Within r2SCAN-D4//ωB97X-D3(BJ), the gas-phase ion-pair formation e⁻ + Te(OH)(OtBu) → Te(OtBu)⁺ + OH⁻ + e⁻ (remark: not checked against measurements) is found to have a 0 K thermochemical threshold energy of 8.96 eV.

the gas-phase dissociative electron attachment e⁻ + Ti(SiH3)(NMe2)3 → Ti(SiH3)(NMe2)2⁻ + NMe2 was studied in PBE0-D3(BJ)//ωB97X-D3(BJ) (remark: not checked against measurements), where its 0 K thermochemical threshold energy equals 2.62 eV.

the gas-phase dissociative electron attachment e⁻ + AsMe2(tBu) → AsMe(tBu) + CH3⁻ was studied in CCSD(T)//ωB97X-D3(BJ) (remark: not checked against measurements), where its 0 K thermochemical threshold energy equals 2.70 eV.

the gas-phase dissociative ionization e⁻ + V(OH)(OEt)3 → V(OH)(OEt)2 + OEt⁺ (rearranged) + 2 e⁻ was studied in B2GP-PLYP-D3(BJ)//ωB97X-D3(BJ) (remark: not checked against measurements), where its 0 K thermochemical threshold energy equals 9.98 eV.

the gas-phase dissociative ionization NbF5(thf) + e⁻ → NbF5⁺ + C4H8O + 2 e⁻ (thf: tetrahydrofuran) was studied in ωB97M-V//ωB97X-D3(BJ) (remark: not checked against measurements), where its 0 K thermochemical threshold energy equals 14.41 eV.

Within PBE0-D3(BJ)//ωB97X-D3(BJ), the gas-phase dissociative electron attachment e⁻ + CoCp(py) → Co(py) + Cp⁻ (py: pyridine) (remark: not checked against measurements) is found to have a 0 K thermochemical threshold energy of 1.80 eV.

Within r2SCAN-D4//ωB97X-D3(BJ), the gas-phase dissociative electron attachment e⁻ + LaEt2(NH2) → LaEt2 + NH2⁻ (remark: not checked against measurements) is found to have a 0 K thermochemical threshold energy of 3.33 eV.

Within ωB97M-V//ωB97X-D3(BJ), the gas-phase dissociative electron attachment e⁻ + IrCp(vtms) → Ir(vtms)⁻ + Cp (vtms: vinyltrimethylsilane) (remark: not checked against measurements) is found to have a 0 K thermochemical threshold energy of 3.51 eV.

the gas-phase dissociative ionization e⁻ + SnMe2(OMe)2 → SnMe(OMe)2⁺ + CH3 + 2 e⁻ was studied in CCSD(T)//ωB97X-D3(BJ) (remark: not checked against measurements), where its 0 K thermochemical threshold energy equals 9.91 eV.

Within CCSD(T)//ωB97X-D3(BJ), the gas-phase DEA reaction Si2Br6 + e⁻ → SiBr3SiBr2 + Br⁻ (parent molecule: hexabromodisilane) (remark: not checked against measurements) is found to have a 0 K thermochemical threshold energy of 0.51 eV.

Within CCSD(T)//ωB97X-D3(BJ), the gas-phase dissociative electron attachment e⁻ + InMe2(dmp) → InMe2 + dmp⁻ (dmp: 3-dimethylaminopropyl) (remark: not checked against measurements) is found to have a 0 K thermochemical threshold energy of 3.30 eV.

Within B2GP-PLYP-D3(BJ)//ωB97X-D3(BJ), the gas-phase dissociative electron attachment e⁻ + Sb(NEtMe)2(OH) → Sb(NEtMe)(OH)⁻ + NEtMe (remark: not checked against measurements) is found to have a 0 K thermochemical threshold energy of 1.38 eV.

Within CCSD(T)//ωB97X-D3(BJ), the gas-phase dissociative ionization e⁻ + PhNMe2 → C7H8N⁺ (SMILES C[N]c1ccccc1) + CH3 + 2 e⁻ (parent molecule: N,N-dimethylaniline) is found to have a 0 K thermochemical threshold energy of 10.60 eV.

Within PBE0-D3(BJ)//ωB97X-D3(BJ), the gas-phase ion-pair formation e⁻ + YCp2H → YCpH⁺ + Cp⁻ + e⁻ (remark: not checked against measurements) is found to have a 0 K thermochemical threshold energy of 8.15 eV.

the gas-phase ion-pair process e⁻ + Mn(NH2)(CO)3 → Mn(CO)3⁺ + NH2⁻ + e⁻ was studied in CCSD(T)//ωB97X-D3(BJ) (remark: not checked against measurements; some of this molecule's thresholds have a large triples correction), where its 0 K thermochemical threshold energy equals 9.66 eV.

the gas-phase dissociative ionization e⁻ + MoF5(hmds) → MoF4(hmds) + F⁺ + 2 e⁻ (hmds: bis(trimethylsilyl)amido) was studied in r2SCAN-D4//ωB97X-D3(BJ) (remark: not checked against measurements), where its 0 K thermochemical threshold energy equals 21.33 eV.

Within r2SCAN-D4//ωB97X-D3(BJ), the gas-phase dissociative electron attachment e⁻ + Pt(CO)3(PMe3) → Pt(CO)3⁻ + PMe3 (remark: not checked against measurements) is found to have a 0 K thermochemical threshold energy of -0.26 eV.

Within ωB97M-V//ωB97X-D3(BJ), the gas-phase dissociative ionization e⁻ + Cr(CO)5(CNMe) → Cr(CO)5 + CNMe⁺ + 2 e⁻ (CNMe: methyl isocyanide) is found to have a 0 K thermochemical threshold energy of 13.24 eV.

Within B2GP-PLYP-D3(BJ)//ωB97X-D3(BJ), the gas-phase dissociative ionization e⁻ + CoCp(py) → CoCp + pyridine⁺ + 2 e⁻ (py: pyridine) (remark: not checked against measurements) is found to have a 0 K thermochemical threshold energy of 10.72 eV.

the gas-phase dissociative ionization e⁻ + MnCp(CO)2(PH3) → MnCp(CO)(PH3)⁺ + CO + 2 e⁻ was studied in PBE0-D3(BJ)//ωB97X-D3(BJ) (remark: not checked against measurements; a ground state's spin is unsure), where its 0 K thermochemical threshold energy equals 7.87 eV.

the gas-phase dissociative ionization e⁻ + Co(CO)2(NO)(NMe3) → Co(CO)2(NO)⁺ + NMe3 + 2 e⁻ was studied in r2SCAN-D4//ωB97X-D3(BJ) (remark: not checked against measurements), where its 0 K thermochemical threshold energy equals 9.39 eV.

the gas-phase dissociative electron attachment e⁻ + CuCl(NMe3) → CuCl⁻ + NMe3 was studied in CCSD(T)//ωB97X-D3(BJ) (remark: not checked against measurements), where its 0 K thermochemical threshold energy equals 0.87 eV.

Within ωB97M-V//ωB97X-D3(BJ), the gas-phase dissociative ionization e⁻ + As(NH2)(OtBu)2 → As(NH2)(OtBu) + OtBu⁺ (rearranged) + 2 e⁻ (remark: not checked against measurements) is found to have a 0 K thermochemical threshold energy of 9.10 eV.

the gas-phase dissociative ionization e⁻ + GeMe3(NHMe) → GeMe2(NHMe)⁺ + CH3 + 2 e⁻ was studied in CCSD(T)//ωB97X-D3(BJ) (remark: not checked against measurements), where its 0 K thermochemical threshold energy equals 9.12 eV.